Ca1 Na1 P2 Pt2 (space group Pmc2<sub>1</sub>) / DFT-r2SCAN / optical reflectivity R at 450 nm 40 % / optical reflectivity R at 550 nm 42 % / optical reflectivity R at 633 nm 43 % / optical reflectivity R at 650 nm 43 %
YMn2Ga5 (space group I4/mmm) / DFT-r2SCAN / magnetic moment per atom 0.00 μB/atom
CrCo5 (space group C2/m) / DFT-r2SCAN / nearest-neighbour spacing d(Co–Co) 2.45 Å / shortest Cr–Co bond length 2.51 Å
Cr1 I6 Rb2 (space group Fm-3m) / r2SCAN+U+rVV10 / Rb 4p orbital occupancy per atom 6.0 / occupied Rb 4p band centre relative to E<sub>F</sub> -10.19 eV / Cr 3d orbital occupancy per atom 4.7 / occupied Cr 3d band centre relative to E<sub>F</sub> -2.11 eV / I 5p orbital occupancy per atom 5.4 / occupied I 5p band centre relative to E<sub>F</sub> -1.53 eV
Na3 Nb1 Se6 Tl2 (space group C2/m) / r2SCAN+rVV10 / Re(ε) at 633 nm 4.0 / optical dielectric constant (imaginary part, 633 nm) 5.6
Sr3P4O13 (space group P-1) / DFT-r2SCAN / m*<sub>DOS</sub> (electrons) 0.49 m₀ / effective density of states for electrons at room temperature 8.7e+18 cm^-3 / splitting between the lowest and second-lowest conduction bands 1.39 eV / m<sub>h</sub> 7.8 m₀ / DOS effective mass m*<sub>DOS</sub> (holes) 12 m₀ / valence band effective density of states N<sub>v</sub> at room temperature 1e+21 cm^-3
Ca1 Hf1 O6 Y2 (space group R3) / DFT-r2SCAN / conduction-band effective mass 0.61 m₀
NaFe(SO<sub>4</sub>)F·2H<sub>2</sub>O (space group P2<sub>1</sub>/m) / r2SCAN+U shifted to the HSE06 gap / direct-transition absorption onset at α = 1 × 10⁴ cm⁻¹ 6.15 eV / calculated offset of the absorption onset above the band gap 1.85 eV / direct-transition absorption onset at α = 10 × 10⁴ cm⁻¹ 6.94 eV / coefficient of direct absorption for 589 nm light 0.00 per μm / photovoltaic efficiency limit of a 0.5 μm film from direct optical transitions 0.0 %